According to r2SCAN, Si-site Mo at the commensurate tetragonal MoSi₂(110)/TiN(111) heterointerface, Ti-terminated on the TiN side (energetically preferred site, antisite coverage of one per 0.71 nm², surface unit cells matched 4:9, relative rotation 0.1°, 0.9% and 0.6% strain on TiN) (remark: an idealized interface, with no sites tried inside the TiN) has a shortest Mo-Mo distance from the antisite atom of 2.60 Å, a shortest Mo-Si distance from the antisite atom of 2.61 Å, a shortest Mo-Ti distance from the antisite atom of 2.66 Å, a shortest Mo-N distance from the antisite atom of 3.38 Å, a Bader charge of the Mo antisite atom of -0.14 e and a Hirshfeld magnetic moment of the Mo antisite atom of 0.00 μB.